Calculations on MoIrGeSi (Cmmm) with r2SCAN yield a N(E) within ~0.2 eV of E_F of 0.517 states/eV per atom.

Calculations on Ti2WNi (Fm-3m) (+0.5% uniaxial strain parallel to [001]) with HSEsol+SOC yield a N(E) within ~0.2 eV of E_F of 0.306 states/eV per atom, an avg. Fermi velocity v_F of 3.542 10⁵ m/s, a strain energy per atom of 0.272 meV per atom and a stress along the uniaxial loading direction (positive for tension) of 1.296 GPa.

Calculations on ZrGe (P63/mmc) with WC yield a N(E) within ~0.2 eV of E_F of 0.384 states/eV per atom and an avg. Fermi velocity v_F of 4.458 10⁵ m/s.

Calculations on dhcp Pd (+1.6% [11-20] uniaxial strain, lateral dimensions fixed) with PBEsol yield a N(E) within ~0.2 eV of E_F of 2.201 states/eV per atom, an avg. Fermi velocity v_F of 2.332 10⁵ m/s, a strain energy per atom of 3.188 meV per atom and a stress along the uniaxial loading direction (positive for tension) of 3.977 GPa.

Calculations on LaPdSi (P-6m2) (+2.4% uniaxial strain along [1-100], other dimensions held) with r2SCAN yield a N(E) within ~0.2 eV of E_F of 0.721 states/eV per atom, an avg. Fermi velocity v_F of 3.952 10⁵ m/s, a strain energy per atom of 6.008 meV per atom and a stress along the uniaxial loading direction (positive for tension) of 3.400 GPa.

With SOGGA11, we obtain for BaCu3 (R-3m) a N(E) within ~0.2 eV of E_F of 0.431 states/eV per atom.

With PBEsol, we obtain for Si2GeSn (P3m1) (pressurized to 0.5 GPa) a N(E) within ~0.2 eV of E_F of 0.152 states/eV per atom and an avg. Fermi velocity v_F of 3.893 10⁵ m/s.

With vdW-DF2, we obtain for CrIrSe (Cmcm) a N(E) within ~0.2 eV of E_F of 0.476 states/eV per atom.

With SG4, we obtain for LaNi3Zn2 (Cmmm) a N(E) within ~0.2 eV of E_F of 0.631 states/eV per atom.

Calculations on Mg2NiAg (Fm-3m) with HSE06 yield a N(E) within ~0.2 eV of E_F of 0.325 states/eV per atom and an avg. Fermi velocity v_F of 10.76 10⁵ m/s.

With optB86b-vdW, we obtain for Ti2C (P42/mnm) a N(E) within ~0.2 eV of E_F of 0.700 states/eV per atom.

Calculations on B2 WMo (Pm-3m) with TPSS yield a N(E) within ~0.2 eV of E_F of 0.512 states/eV per atom and an avg. Fermi velocity v_F of 6.311 10⁵ m/s.

Calculations on Si5GeSn4 (R3m) (at 4 GPa) with rev-vdW-DF2 yield a N(E) within ~0.2 eV of E_F of 0.028 states/eV per atom.

With r²SCAN+SOC, we obtain for YZrTe (P4/nmm) a N(E) within ~0.2 eV of E_F of 0.484 states/eV per atom.

With rVV10, we obtain for Hf3SSe3Te2 (P3m1) a N(E) within ~0.2 eV of E_F of 0.230 states/eV per atom, a G_H of 20.47 GPa, a Hill Young's modulus E_H of 50.84 GPa, an elastic stiffness coefficient c11 of 93.60 GPa, an elastic stiffness coefficient c12 of 19.06 GPa and an elastic stiffness coefficient c13 of 13.18 GPa.

Calculations on SrCu2P (I-4m2) with r2SCAN yield a N(E) within ~0.2 eV of E_F of 0.466 states/eV per atom, an avg. Fermi velocity v_F of 4.015 10⁵ m/s, a Drude plasma energy ħω_p averaged over directions of 3.442 eV, an intraband plasma frequency ω_p (E ∥ ab) of 3.070 eV, a c-axis Drude plasma frequency of 4.087 eV and a ⟨ρλ⟩ (orientational average) of 18.10 10⁻¹⁶ Ω m².